Calculated properties

When a neutral oxygen interstitial in ordered Cd₀.₅Zn₀.₅Te (No. 115) (32-atom cell) is calculated with PBEsol0, the computed width of the largest electronic gap close to EF is 2.488 eV and the computed energy gap between occupied and unoccupied states is 2.488 eV.